DFT results

[r²SCAN] amorphous InGaZnO4, Zn atom (bonded to 3 O; to 4 O without the defect; 2.38 Å from the defect) at interstitial H (charge -1; as a hydroxyl; nearest metals Zn at 2.4 Å, Ga at 2.4 Å, Zn at 2.5 Å, In at 2.7 Å and In at 2.8 Å) (remark: not checked against measurements; a learned potential made the glass; metals trap two of the electrons, and in HSE06 such forms are almost never as stable as charge +1; without the cell's charged background, about 0.2 eV higher per unit of positive charge; with the core hole its sign may differ): initial-state Zn 1s core-level shift (CLS) from the mean Zn binding energy in the defect-free film = 0.82 eV, initial-state ΔBE(Zn 1s) vs. the same atom without the defect = 0.78 eV